First-principles data

* K4Ca4As3P (space group I4mm): DFT-PBEsol mixing energy relative to KCaAs and KCaP in the P4/nmm structure 0.716 meV atom⁻¹